compound; case; functional; remark; result
α-cristobalite SiO2(101) with 4.9 single silanols per nm²; "O atom (in C3H9O5Si; bonded to O and C) of the adsorbed product of the step O-SiMe(OMe)2* + O3 → O-Si(OMe)2(OOOMe)* (earlier: SiMe(OMe)3 binds at O-H and loses OMe as MeOH), coverage 0.61 per nm²"; HSE06 ΔSCF on r2SCAN+rVV10 geometries; "its lab check passed, but had no case like this; the product may have lower forms; less sure, as electrons probably drifted into a level that the hole pulls down"; "core-level O 1s binding energy (from the vacuum level of the adsorbate-free surface, calibrated to one measured line) 540.08 eV; core-level O 1s binding-energy shift (relative to the substrate's own line) 2.13 eV"
(0001) face of wurtzite-structure ZnO after hydroxylation, carrying 5.6 OH bridges per nm²; "surface O atom (bonded to H and 2 Zn; 0.2 Å above the adsorbate-free surface's top heavy atom) beside intact adsorbed EtSH, adsorption density 0.92 nm⁻²"; HSE06 ΔSCF on r2SCAN+rVV10 geometries; "its lab check passed, but had no case like this; the slab has an unscreened polarization field; the slab's own field lowers the top's lines by roughly 0.2 eV against the substrate's; at best metastable, as a reacted form is lower; a bond of the surface opens"; "core-level O 1s binding energy (from the vacuum level of the adsorbate-free surface, calibrated to one measured line) 534.24 eV; core-level O 1s binding-energy shift (relative to the substrate's own line) 1.12 eV"
hydroxylated monoclinic HfO2(-111) surface (2.3 terminal OH/nm², 2.3 bridging OH/nm²); "surface O atom (bonded to Hf, and to Zr of the adsorbate; 0.3 Å above the adsorbate-free surface's top heavy atom) beside the adsorbed product of the step O-H* + O-Zr(NMe2)3* → (O)2Zr(NMe2)2* + HNMe2 (earlier: Zr(NMe2)4 binds at O-H and loses NMe2 as HNMe2), adsorption density 0.76 nm⁻²"; HSE06 ΔSCF on r2SCAN+rVV10 geometries; "its lab check passed, but had no case like this; the product may have lower forms"; "core-level O 1s binding energy (from the vacuum level of the adsorbate-free surface, calibrated to one measured line) 533.99 eV; core-level O 1s binding-energy shift (relative to the substrate's own line) -1.20 eV"
bare Mo(110); "O atom (bonded to C and Hf, and to Mo of the surface; one of 3 alike) of intact adsorbed Hf(OEt)4, coverage 0.65 per nm²"; PBEsol ΔSCF on r2SCAN+rVV10 geometries; its lab check passed, but had no case like this; core-level O 1s binding energy (from the Fermi level, calibrated to one measured line) 531.59 eV
GaN(10-10) with coadsorbed OH and H, one on each first-layer Ga and N atom, respectively; "surface O atom (bonded to H and Ga, and to Hf of the adsorbate; donating an H bond to O; level with the adsorbate-free surface's top heavy atom) beside reacted Hf(NMe2)4 (split into C6H18HfN3 (on O) and C2H7N (with H from the slab, with no bond to the surface)), adsorption density 1.01 nm⁻²"; PBEsol ΔSCF on r2SCAN+rVV10 geometries; "its lab check passed, but had no case like this; other products may be lower"; core-level O 1s binding energy (from the vacuum level of the adsorbate-free surface, calibrated to one measured line) 536.53 eV
amorphous Ta2O5 with a surface OH density of 4.7 nm⁻²; "surface O atom (bonded to Ta, and to Hf of the adsorbate; 1.0 Å below the adsorbate-free surface's top heavy atom) beside the adsorbed product of the step O-H* + O-Hf(NMe2)3* → (O)2Hf(NMe2)2* + HNMe2 (earlier: Hf(NMe2)4 binds at O-H and loses NMe2 as HNMe2), adsorption density 0.79 nm⁻²"; r2SCAN ΔSCF on r2SCAN+rVV10 geometries; "its lab check passed, but had no case like this; one small patch, and a learned potential made the glass; the surface is metastable, as it has a lower form; the product may have lower forms"; "core-level O 1s binding energy (from the vacuum level of the adsorbate-free surface, calibrated to one measured line) 534.60 eV; core-level O 1s binding-energy shift (relative to the substrate's own line) -0.63 eV; initial-state part of the O 1s shift (relative to the substrate's own line) -0.65 eV; final-state (screening) part of the O 1s shift (relative to the substrate's own line) 0.02 eV"
hydroxyl-terminated hexagonal La2O3(0001) with a surface OH density of 10.0 nm⁻²; "surface O atom (bonded to H and 3 La; 0.2 Å below the adsorbate-free surface's top heavy atom) beside reacted SiHCl3 (split into Cl2HSi (on O) and Cl (on La)), adsorption density 0.83 nm⁻²"; HSE06 ΔSCF on r2SCAN+rVV10 geometries; "its lab check passed, but had no case like this; one of several forms of this termination; the surface is metastable, as it has a lower form; other products may be lower; a little less sure, as it converged slowly"; core-level O 1s binding energy (from the vacuum level of the adsorbate-free surface, calibrated to one measured line) 533.99 eV
ZrO2(-111) (monoclinic, clean surface); "surface O atom (bonded to 2 Zr, and to Al of the adsorbate; level with the adsorbate-free surface's top heavy atom) beside intact adsorbed AlEt3, adsorption density 0.75 nm⁻²"; PBEsol ΔSCF on r2SCAN+rVV10 geometries; its lab check passed, but had no case like this; "core-level O 1s binding energy (from the vacuum level of the adsorbate-free surface, calibrated to one measured line) 535.06 eV; core-level O 1s binding-energy shift (relative to the substrate's own line) -0.28 eV"
bare α-Al2O3(0001); O atom (bonded to C, and to Al of the surface) of intact adsorbed COS, coverage 0.73 per nm²; PBEsol ΔSCF on r2SCAN+rVV10 geometries; its lab check passed, but had no case like this; "core-level O 1s binding energy (from the vacuum level of the adsorbate-free surface, calibrated to one measured line) 537.96 eV; core-level O 1s binding-energy shift (relative to the substrate's own line) 2.50 eV"
bare (010) surface of NiSi (space group Pnma, b < a and b < c); O atom (bonded to C and Si, and to Si of the surface) of intact adsorbed Si(OEt)4, adsorption density 0.44 nm⁻²; PBEsol ΔSCF on r2SCAN+rVV10 geometries; "its lab check passed, but had no case like this; the thin slab distorts; the surface is metastable, as it has a lower form"; core-level O 1s binding energy (from the Fermi level, calibrated to one measured line) 534.00 eV
amorphous InGaZnO4 with a surface OH density of 6.9 nm⁻²; "surface O atom (bonded to Ga, and to Ga of the adsorbate; accepting an H bond from O; 0.6 Å below the adsorbate-free surface's top heavy atom) beside the adsorbed product of the step O-Ga(NMe2)2* + H2O → O-Ga(NMe2)(OH)* + HNMe2 (earlier: Ga(NMe2)3 monomer binds at O-H and loses NMe2 as HNMe2), adsorption density 0.86 nm⁻²"; HSE06 ΔSCF on r2SCAN+rVV10 geometries; "its lab check passed, but had no case like this; one small patch, and a learned potential made the glass; the surface is metastable, as it has a lower form; the product may have lower forms"; "core-level O 1s binding energy (from the vacuum level of the adsorbate-free surface, calibrated to one measured line) 534.97 eV; core-level O 1s binding-energy shift (relative to the substrate's own line) 0.44 eV"
hydroxylated β-Ga2O3(010) surface with 5.8 terminal and 5.8 bridging OH groups per nm²; "surface O atom (bonded to H and Ga, and to Zr of the adsorbate; 0.2 Å below the adsorbate-free surface's top heavy atom; one of 2 alike) beside the adsorbed product of the step O-H* + ZrCl4 → O-ZrCl3* + HCl, adsorption density 0.73 nm⁻²"; r2SCAN ΔSCF on r2SCAN+rVV10 geometries; "its lab check passed, but had no case like this; the product may have lower forms"; "core-level O 1s binding energy (from the vacuum level of the adsorbate-free surface, calibrated to one measured line) 537.23 eV; core-level O 1s binding-energy shift (relative to the substrate's own line) 1.49 eV; initial-state part of the O 1s shift (relative to the substrate's own line) 0.70 eV; final-state (screening) part of the O 1s shift (relative to the substrate's own line) 0.79 eV"
clean In2O3(111) (bixbyite, space group Ia-3); O atom (bonded to Mo, and to In of the surface) of intact adsorbed MoO2Cl2, adsorption density 0.56 nm⁻²; HSE06 ΔSCF on r2SCAN+rVV10 geometries; "its lab check passed, but had no case like this; at best metastable, as a reacted form is lower; less sure, as electrons probably drifted into a level that the hole pulls down"; "core-level O 1s binding energy (from the vacuum level of the adsorbate-free surface, calibrated to one measured line) 536.54 eV; core-level O 1s binding-energy shift (relative to the substrate's own line) 1.63 eV"
orthorhombic Hf0.5Zr0.5O2 between TiN(111) electrodes; "O atom (bonded to 1 Zr at 2.02 Å and 3 Ti at 2.07 to 2.12 Å; 2.9 Å from the defect's centre; 1.1 Å outside the electrode's outer plane that the polarization points towards) at Cl on O's site (1.6 Å into the orthorhombic Hf0.5Zr0.5O2 from the electrode's outer plane that the polarization points towards) in a stack"; LAK ΔSCF on r2SCAN geometries; "atoms' shifts narrowly missed their lab check; one small model of the interface; includes a wider rearrangement of the stack; atoms move off their sites; the stack's own moments are left out; the oxide's binding energies are probably too high"; core-level O 1s binding energy (from the Fermi level, calibrated to one measured line) 531.30 eV
hydroxylated cubic bixbyite Y2O3(111) (3.1 bridging OH/nm²); "O atom (in C5H7O2; bonded to C, and to Y of the surface; accepting an H bond from O) of reacted acetylacetone (enol) (split into C5H7O2 (on Y) and H (on O)), adsorption density 0.52 nm⁻²"; HSE06 ΔSCF on r2SCAN+rVV10 geometries; "its lab check passed, but had no case like this; other products may be lower"; "core-level O 1s binding energy (from the vacuum level of the adsorbate-free surface, calibrated to one measured line) 535.67 eV; core-level O 1s binding-energy shift (relative to the substrate's own line) 2.87 eV"
clean, dimerized Si0.5Ge0.5(100) with p(2x2) dimer buckling; O atom (bonded to 2 O) of intact adsorbed O3, adsorption density 0.82 nm⁻²; PBEsol ΔSCF on r2SCAN+rVV10 geometries; "one random arrangement of the alloy; at best metastable, as a reacted form is lower; less sure, as electrons probably drifted into a level that the hole pulls down"; core-level O 1s binding energy (from the vacuum level of the adsorbate-free surface, calibrated to one measured line) 537.87 eV